SiO₂/Si(001) stack compressed biaxially by 1.5%, Si atom (bonded to 4 O at 1.59 to 1.64 Å; 4.6 Å from the defect's centre; 5.4 Å into the amorphous SiO2 from the other interface) at interstitial H (charge +1; 4.8 Å into the amorphous SiO2 from the interface) in a stack by PBEsol ΔSCF on HSE06 geometries (remark: atoms' shifts narrowly missed their lab check; one small model of the interface; the frozen core made Si's shifts 12% too large in test molecules; includes this model's interface dipole) -> core-level Si 2p binding-energy shift (relative to the mean line inside the Si without the defect) 4.68 eV, initial-state part of the Si 2p shift (relative to the mean line inside the Si without the defect) 2.35 eV, final-state (screening) part of the Si 2p shift (relative to the mean line inside the Si without the defect) 2.33 eV
nitrided 4H-SiC/SiO₂ stack with (0001) and (000-1) interfaces, Si atom (bonded to 3 O at 1.61 to 1.66 Å and 1 Si at 2.48 Å; 1.3 Å from the defect's centre; 4.0 Å into the amorphous SiO2 from the interface at the C face (000-1) of 4H-SiC) at an O vacancy (charge 0; 4.3 Å into the amorphous SiO2 from the interface at the C face (000-1) of 4H-SiC) in a stack by PBEsol ΔSCF on HSE06 geometries (remark: atoms' shifts narrowly missed their lab check; one small model of the interface; the frozen core made Si's shifts 12% too large in test molecules) -> core-level Si 2p binding-energy shift (relative to the same atom without the defect) -0.54 eV, initial-state part of the Si 2p shift (relative to the same atom without the defect) -0.07 eV, final-state (screening) part of the Si 2p shift (relative to the same atom without the defect) -0.47 eV